- β-MnO2 (P42/mnm): r²SCAN enthalpy of formation -2.01 eV atom⁻¹; vs measured: formation enthalpy -520.03 kJ/mol (pyrolusite, 298 K)
- chalcopyrite AgFeSe2 (I-42d, no. 122): r²SCAN net magnetic moment μ 0.00 μB/atom
- NiReF6 (Pn-3, no. 201): r2SCAN+U maximum atomic magnetic moment μ_max 1.74 μB, μ_0M_s 0.11 T, energy of the lowest non-ferromagnetic order relative to the ferromagnetic state -22 meV per magnetic atom
- MnCrF7 (Imma, no. 74): r2SCAN+U maximum atomic magnetic moment μ_max 2.40 μB, μ_0M_s 0.00 T, energy of the lowest non-ferromagnetic order relative to the ferromagnetic state -3.4 meV per magnetic atom
- Ca3Bi2Br6 (R-3m, no. 166): HSE06 theoretical smallest direct band-gap energy Eg,dir 1.11 eV
- ZnNi3Al2O8 (Cm, no. 8): r2SCAN+U maximum atomic magnetic moment μ_max 1.35 μB, μ_0M_s 0.35 T, absolute DOS spin polarization at EF 100 %, energy of the lowest non-ferromagnetic order relative to the ferromagnetic state 4.9 meV per magnetic atom
- Ag3I2Br (Immm): r2SCAN+rVV10 theoretical density 6.87 g/cm³, energy above the lowest-energy combination of other phases 10 meV/atom, cohesive energy Ec 2.63 eV atom⁻¹
- Sc5Sn3 (Pbam, no. 55): r²SCAN theoretical density 5.02 g/cm³, energy above the lowest-energy combination of other phases 100 meV/atom, cohesive energy Ec 4.39 eV atom⁻¹, total density of states (TDOS) at EF 0.73 per eV per atom
- GdZnGa (P-6m2, no. 187): PBE enthalpy of formation -0.55 eV atom⁻¹
- K4AuTlSn3 (Cc): PBE mean atomic volume 37.7 Å³ per atom
- CuS (Pa-3, no. 205), spin polarization neglected: PBE theoretical smallest direct band-gap energy Eg,dir 1.12 eV
- CsAgS3 (C2/c, no. 15): r2SCAN+rVV10 theoretical density 4.12 g/cm³, cohesive energy Ec 3.19 eV atom⁻¹
- LiTm(TeO3)2 (R3, no. 146): r2SCAN+rVV10 enthalpy of formation -2.05 eV atom⁻¹
- TaIrSb (F-43m, no. 216): PBE enthalpy of formation -0.19 eV atom⁻¹
- FrAlHBr3 (P21/c, no. 14): HSE06+D3 theoretical VBM–CBM gap 6.07 eV
- SrFe2Se4 (Ama2, no. 40): r2SCAN+rVV10 net magnetic moment μ 0.00 μB/atom
- BaYbTe4 (P4/nbm, no. 125): PBE enthalpy of formation -1.10 eV atom⁻¹
- Rb2CaO2 (Ibam): r2SCAN+rVV10 enthalpy of formation -1.91 eV atom⁻¹
- LiNi2CrO4 (P-1, no. 2): r2SCAN+U theoretical smallest direct band-gap energy Eg,dir 2.20 eV
- Mg2CoH5 (Cmcm, no. 63): r²SCAN enthalpy of formation -0.29 eV atom⁻¹; vs measured: Mg2CoH5 (P4/nmm): formation enthalpy -215 kJ/mol
- Ba2Pd4GaSn (Pmm2, no. 25): r2SCAN+rVV10 mean atomic volume 24.3 Å³ per atom
- Mn3O(CN2)2 (R-3m): HSE06 theoretical VBM–CBM gap 3.24 eV
- Fe2Co3 (R-3m): r²SCAN mean atomic volume 11.3 Å³ per atom
- YMn2AsN (Cmcm, no. 63): r²SCAN enthalpy of formation -0.98 eV atom⁻¹